First-principles data

We ran r2SCAN+rVV10 on Eu4Sb2O [I4/mmm, tetragonal] and found that its d ln μ/d ln V of the magnetic moment μ is 0.00 and its bulk modulus (K) is 51.1 GPa. We ran r2SCAN meta-GGA on TiCoC [P-62m, hexagonal] and found that its d ln μ/d ln V of the magnetic moment μ is 1.52 and its bulk modulus (K) is 274 GPa. We ran r2SCAN meta-GGA on Ti2Mn3Fe [R-3m, rhombohedral] and found that its d ln μ/d ln V of the magnetic moment μ is 1.98 and its bulk modulus (K) is 142 GPa. We ran r2SCAN meta-GGA on BaMnGe [P4/nmm] and found that its d ln μ/d ln V of the magnetic moment μ is 0.14 and its bulk modulus (K) is 28.3 GPa. When In2Cr2F7 [Cmmm, orthorhombic] is calculated with r2SCAN+U, the d ln μ/d ln V of the magnetic moment μ is 0.04. We ran r2SCAN meta-GGA on NiMnTe6 [R-3, rhombohedral] and found that its d ln μ/d ln V of the magnetic moment μ is 1.46 and its bulk modulus (K) is 37.6 GPa. We ran r2SCAN meta-GGA on Mn3Fe2 [R-3m] and found that its d ln μ/d ln V of the magnetic moment μ is 0.68 and its bulk modulus (K) is 92.8 GPa. We ran r2SCAN meta-GGA on NbMnRu2 [Fm-3m, cubic] and found that its d ln μ/d ln V of the magnetic moment μ is 0.55 and its bulk modulus (K) is 225 GPa. We ran r2SCAN+U on Ag2MnO2(PO4) [C2/m, monoclinic] and found that its d ln μ/d ln V of the magnetic moment μ is 0.55 and its bulk modulus (K) is 68.9 GPa. When HfMn2 [P63/mmc] is calculated with r2SCAN meta-GGA, the d ln μ/d ln V of the magnetic moment μ is 1.63 and the bulk modulus (K) is 85.5 GPa. When WPd6Ga [P4/mmm, tetragonal] is calculated with r2SCAN meta-GGA, the d ln μ/d ln V of the magnetic moment μ is 5.17 and the bulk modulus (K) is 200 GPa. We ran r2SCAN meta-GGA on LaMn3Ge2 [P6_3/mmc, hexagonal] and found that its d ln μ/d ln V of the magnetic moment μ is 0.64 and its bulk modulus (K) is 73.9 GPa. When CaFeNiGe2 [I-4m2, tetragonal] is calculated with r2SCAN meta-GGA, the d ln μ/d ln V of the magnetic moment μ is 0.75 and the bulk modulus (K) is 90.4 GPa. When TaV2InC2 [P63/mmc] is calculated with r2SCAN meta-GGA, the d ln μ/d ln V of the magnetic moment μ is 5.51 and the bulk modulus (K) is 180 GPa. When CoRhIr2 [C2/m] is calculated with r2SCAN meta-GGA, the d ln μ/d ln V of the magnetic moment μ is 1.13 and the bulk modulus (K) is 299 GPa. When TiTaFe4 [P-3m1, trigonal] is calculated with r2SCAN meta-GGA, the d ln μ/d ln V of the magnetic moment μ is 1.30 and the bulk modulus (K) is 163 GPa.